First-principles data

silanol-terminated SiO₂ (α-cristobalite, (101) face) with 4.9 single ≡Si–OH sites per nm², O atom (in C3H9O2Si; bonded to C and Si; accepting an H bond from O; one of 2 alike) of the adsorbed product of the step O-H* + SiMe(OMe)3 → O-SiMe(OMe)2* + MeOH, surface concentration Γ = 0.61 nm⁻² | r2SCAN+rVV10 (remark: the product may have lower forms) | O-C bond distance: 1.43 Å | O-Si bond distance: 1.64 Å | accepted H-bond length (H···acceptor, O donor): 1.85 Å | vertical position with respect to the top non-H surface atom prior to adsorption: 1.4 Å